First-principles data

bare Ir(111) surface, reaction C4H9S* → C4H9* + S* at a full inhibitor layer of butanethiol (bound by BuSH → C4H9S* + ½ H2; 5.7 per nm²), cell footprint 1.59 nm² by RPBE//r2SCAN+rVV10 (remark: r2SCAN+rVV10 missed its lab check on layers' densities and losses; the products may lie far above their lowest places) → energy change of reaction, with the products still adsorbed 0.49 eV
methylated amorphous SiO2 (a model of SiOCH), with 2.8 Si-CH3 and 1.4 OH per nm², carrying the product of O-H* + Mo(MeCp)(CO)2(NO) → O-Mo(CO)2(NO)* + MeCpH, reaction Mo(CO)2(NO)* + H2 → Mo(CO)(NO)(H2)* + CO, cell footprint 1.45 nm² by rev-vdW-DF2//r2SCAN+rVV10 (remark: not checked against measurements; one patch of a glass that a learned potential made; the slab may have a lower form) → reaction energy from the separated reactants to the adsorbed products 1.30 eV, net reaction energy with reactants and products at infinite separation 1.38 eV, desorption energy E_des of the gas-phase product 0.08 eV
bare amorphous HfO2, reaction [C6H5N]H* + HfCl4 → [C6H5N]HfCl3* + HCl at a full inhibitor layer of aniline (bound by aniline → C6H6N* + H*; 1.7 per nm²), less one molecule per cell,, 1.19 nm² cell by rev-vdW-DF2//r2SCAN+rVV10 (remark: not checked against measurements; one patch of a glass that a learned potential made; the reference layer relaxed to a lower form) → net reaction energy with reactants and products at infinite separation -0.95 eV
bare Mo(110), reaction C5H9O* + H2 → C5H10O + H* at a full inhibitor layer of pivalic acid (bound by tBuCOOH → C5H9O* + O* + ½ H2; 2.6 per nm²), 1.54 nm² cell, gas at 10 Pa by transition-state theory on optB88-vdW//r2SCAN+rVV10 (remark: r2SCAN+rVV10 missed its lab check on layers' densities and losses) → Arrhenius activation energy for desorption of the gaseous product at 250 °C 2.19 eV, log10[k_des(product) (s⁻¹)] at 250 °C -2.0
Si(100)(2×1) saturated with one NH2/H pair per dimer (all NH2 on one side of the row), tricarbonyl(trimethylenemethane)ruthenium adsorbed on a full inhibitor layer of butanethiol (bound by BuSH + NH2* → C4H9S* + NH3; 3.4 per nm²), less one molecule per cell,, lateral cell area 1.18 nm², under 10 Pa of gas by transition-state theory on optB88-vdW//r2SCAN+rVV10 (remark: not checked against measurements; with estimated vibrations) → log10 of the equilibrium fractional coverage of the molecular (non-dissociated) precursor state at 250 °C, ignoring its reactions -6.6
amorphous MoO3 with 4.1 OH per nm² (a model of molybdenum's native oxide), reaction MoCl5 → MoCl4* + Cl* at a full inhibitor layer of acetic acid (bound by AcOH + OH* → C2H3O2* + H2O; 4.1 per nm²), less one molecule per cell,, 1.46 nm² cell by rev-vdW-DF2//r2SCAN+rVV10 (remark: not checked against measurements; a structure isn't fully relaxed; from a constrained structure, not a true saddle; may be too low, as electrons probably enter the slab's coarsely sampled conduction band; one patch of a glass that a learned potential made; the reference layer relaxed to a lower form) → energy of the transition state with respect to the separated reactants -0.56 eV, transition-state energy difference between the inhibited and uninhibited surfaces (inhibited − uninhibited, each at its best site) 0.19 eV
bare Cu(111) surface, reaction [C6H5N]H* + AlEt3 → [C6H5N]AlEt2* + C2H6 (AlEt3 = triethylaluminium) at a full inhibitor layer of aniline (bound by aniline → C6H6N* + ½ H2; 5.4 per nm²), lateral cell area 1.48 nm², under 10 Pa of gas by transition-state theory on rev-vdW-DF2//r2SCAN+rVV10 (remark: not checked against measurements; a lower path may exist; from a constrained structure, not a true saddle; with estimated vibrations) → log10 of the rate constant from the adsorbed state in s⁻¹ at 250 °C -38.8
bare Ru(0001) surface, reaction [C6H6N]* + CCTBA → [C6H6N]Co2(CO)5(C6H10)* + CO (CCTBA = dicobalt hexacarbonyl tert-butylacetylene) at a full inhibitor layer of aniline (bound by aniline → C6H6N* + ½ H2; 1.9 per nm²), lateral cell area 1.57 nm², under 10 Pa of gas by transition-state theory on rev-vdW-DF2//r2SCAN+rVV10 (remark: not checked against measurements; a spectator ligand has slipped on or left its metal; the product can fall back, so it assumes a further step that takes 1 s; with estimated vibrations) → log₁₀ of the net reaction rate per surface site (s⁻¹) at 150 °C, side reactions ignored -3.7, log₁₀ of the net reaction rate per surface site (s⁻¹) at 250 °C, side reactions ignored -6.6, log₁₀ of the net reaction rate per surface site (s⁻¹) at 350 °C, side reactions ignored -7.7